Calculated properties

GFN1-xTB (tight binding) run on NbWMo2Se8 (Pmm2), -1.6% (010) biaxial strain finished: N(E) within ~0.4 eV of E_F = 0.304 states/eV per atom, elastic strain energy = 4.722 meV/atom, ⟨σ_∥⟩ (tension positive) = -2.621 GPa
RPBE run on Nb3MoN4 (P-6m2) finished: N(E) within ~0.2 eV of E_F = 0.276 states/eV per atom
DFT-LDA run on PbSnO2 (P4mm) finished: V/N = 18 Å³ per atom
PET-OMat-S (machine-learned potential) run on AlNbO4 (Cmmm), -1% (001) biaxial strain finished: elastic strain energy = 2.506 meV/atom, ⟨σ_∥⟩ (tension positive) = -3.864 GPa
DFT (PBEsol) run on cubic K2SnBr6, lattice fixed to that of K2SeBr6 (remark: doubtful) finished: harmonic mean of the directional hole effective masses = 0.940 mₑ
DFT (PBEsol) run on Pt2Ni2GeSi3 (Pm), -1.6% (010) biaxial strain finished: V/N = 14 Å³ per atom
PBE+D3(BJ) run on SnReS2Se2 (P3m1), (0001)-plane biaxial strain: +1.5%, cell clamped out of plane finished: ⟨d_NN⟩ = 2.561 Å, minimum first-shell distance around Se = 2.562 Å, largest Se–ligand distance in the first coordination shell = 2.714 Å
DFT (PBEsol) run on Zn2SbTaAs4 (Pmm2) finished: calculated band gap E_g = 0.0 eV